Calculated properties

At the DFT-r2SCAN level, a neutral O monovacancy (V_{O}) in cubic antiperovskite Na3OCl (35-atom cell, from the pure elements) (remark: doubtful: it includes the strain energy of another functional's geometry) shows a formation energy of 5.74 eV.